Calculated properties

amorphous InGaZnO4 generated with a cooling rate of 270 K/ps, In atom (bonded to 5 O; 3.90 Å from the defect) at interstitial H (charge +1; as a hydroxyl; nearest metals Zn at 2.5 Å, In at 2.8 Å, In at 2.8 Å, Ga at 3.0 Å and In at 3.1 Å)
functional: r2SCAN
remark: not checked against measurements; a learned potential made the glass; without the cell's charged background, about 0.2 eV higher per unit of positive charge; with the core hole its sign may differ
initial-state chemical shift of the In 1s binding energy from its mean in the defect-free film: 0.32 eV
initial-state ΔBE(In 1s) vs. the same atom without the defect: 0.03 eV